Computed values

At the HSE06 ΔSCF level, an Al atom (bonded to 4 O at 1.78 to 1.86 Å and 1 Cl at 2.49 Å; bonded to the added Cl; at the interface) at an O vacancy with added 2 Cl (charge +2; 1.2 Å into the amorphous InGaZnO4 from the interface) in a stack of amorphous Al2O3/amorphous InGaZnO4 heterostructure (remark: atoms' shifts narrowly missed their lab check; one small model of the interface; includes a wider rearrangement of the stack; the frozen core made Al's shifts 12% off in test molecules) shows an aluminum 2p binding energy minus its average over the interior of the amorphous Al2O3 lacking the defect of 0.86 eV.